DFT results

crystal	system	method	remark	adiabatic ionization energy (AIE) [eV]
gaseous GaMe2(NC4H8)	name: dimethyl(pyrrolidino)gallium	B2GP-PLYP-D3(BJ)//ωB97X-D3(BJ)	not checked against measurements	7.18